Simulation summary

Crystal & Space group & Method & Remark & Energy of mixing ΔE$_{mix}$ (reference states: Mg$_{2}$Cd$_{6}$S$_{3}$Se$_{5}$ and Zn$_{2}$Cd$_{6}$S$_{3}$Se$_{5}$, both in space group Cm) [meV/atom] \\
\hline
MgZnCd6S3Se5 & Cm & HSE06 & doubtful: it includes the strain energy of another functional's geometry & -0.395 \\